Calculated properties

[r²SCAN+rVV10] BiBr6MgNa [No. 163]: distance to the next valence band = 0.00 eV
[r²SCAN] Ca3MgSn2 [Ibam]: distance to the next valence band = 0.06 eV
[r²SCAN] FLuSe [No. 62]: distance to the next valence band = 0.36 eV
[r²SCAN+rVV10] Br3FrK2 [No. 164]: distance to the next valence band = 0.00 eV